DFT results

HSE06-D3(BJ)//r2SCAN+rVV10 run on single-silanol-terminated (101) surface of α-cristobalite SiO₂ with a hydroxyl density of 4.9 nm⁻², etch step (*O)2GeF2 + HF(g) → (*O)GeF3 + *OH (HF breaking the Ge-O back bond; once the site has reacted with 1 HF; Ge in place of the reacting Si atom), 1.63 nm² cell (remark: r2SCAN+rVV10 missed its lab check on barriers) finished: activation barrier (from the adsorbed state) = 0.97 eV, transition-state energy (relative to the separated reactants) = 0.35 eV, reverse barrier = 0.56 eV
HSE06-D3(BJ)//r2SCAN+rVV10 run on Si(001)-(2×1) with SB steps lacking rebonded edge atoms and H passivation away from the reaction site, reaction SiH2(g) → SiH2* (addition to dangling bonds; the Si atom bridges the two sites) at two neighbouring atoms of a step's edge (bare Si and bare Si), 4.73 nm² cell (remark: r2SCAN+rVV10 missed its lab check on barriers; a barrierless path may exist; a spin crossing wasn't calculated; its electronic state is in doubt) finished: activation barrier (from the adsorbed state) = 0.07 eV